Simulation summary

## hexagonal BaZnOTe [P63mc, No. 186]
PBEsol+U results
hole mass (harmonic mean over directions): 0.346 m_e